Simulation summary

At the r2SCAN+rVV10 level, atomic N adsorbed on bare WC(0001), ending in W (coverage 1.14 per nm²) shows a shortest adsorbate–surface N–W distance of 2.00 Å.